Computed values

Pb2HgSSe2 in P3m1, on the lattice of Cd2HgSSe2 by DFT-r2SCAN (remark: doubtful: a control may not isolate what it is meant to, or may not be quite as described; without LO-TO splitting) -> highest zone-center phonon frequency 245 cm-1
monoclinic PtSeSO$_8$ in No. 8, +1.6% equibiaxial strain in (010), other strain components zero by r2SCAN+D3(BJ) (remark: without LO-TO splitting) -> highest zone-center phonon frequency 1341 cm-1